Calculated properties

When Sb/Al(100) (single adatom) is calculated with r²SCAN+rVV10, the nearest-neighbor Al distance at the saddle point of the minimum-barrier hop is 2.61 Å, the elevation above the unadsorbed surface's outermost atom at the activated state of the easiest hop is 1.99 Å and the magnitude of the adatom's Hirshfeld magnetic moment (spin only) at the easiest hop's transition state is 0.00 μ_B. We ran r²SCAN+rVV10 on a single Pt adatom on bare NiAl(110) and found that its nearest-neighbor Al distance at the saddle point of the minimum-barrier hop is 2.30 Å, its elevation above the unadsorbed surface's outermost atom at the activated state of the easiest hop is 1.65 Å, its net Bader charge at the saddle point of the lowest-energy hopping path is -1.09 e and its magnitude of the adatom's Hirshfeld magnetic moment (spin only) at the easiest hop's transition state is 0.00 μ_B.